First-principles data

PbLaAuSeTe2 (space group No. 63) by PBEsol -> incompressibility 50 GPa
NbW3Mo6 (space group No. 38) by PET-OMat-S (machine-learned potential) -> incompressibility 256 GPa
Al6NP5 (space group No. 25) by PET-OMat-S (machine-learned potential) -> incompressibility 88 GPa
Au2CuSn (space group R3m) by PBEsol -> incompressibility 110 GPa
Ag2GaBS4 (space group No. 82) by PET-OMAD-S (machine-learned potential) -> incompressibility 82 GPa
Sc4GaN5 (space group No. 87) by PET-OMat-S (machine-learned potential) -> incompressibility 191 GPa
Hf2CSb (space group P63/mmc) by PBEsol -> incompressibility 154 GPa
YGaCO (space group No. 166) by PBEsol -> incompressibility 157 GPa
Cu2HgSiSeTe3 (space group No. 8) by PBEsol -> incompressibility 59 GPa
CaRh3SiGe (space group No. 187) by PET-OMAD-S (machine-learned potential) -> incompressibility 151 GPa
RbCdYBr6 (space group No. 149) by PET-OMAD-S (machine-learned potential) -> incompressibility 11 GPa
CaRuPb2O6 (space group No. 148) by SevenNet-l3i5 (machine-learned potential) -> incompressibility 97 GPa
Ti3S (space group No. 63) by MACE-MPA-0 (machine-learned potential) -> incompressibility 140 GPa
CaCoSn (space group No. 129) by SevenNet-l3i5 (machine-learned potential) -> incompressibility 48 GPa
BeCd4S2Te3 (space group R3m) by PBEsol -> incompressibility 50 GPa
Ir2CoNi (space group I-4m2) by PBEsol -> incompressibility 327 GPa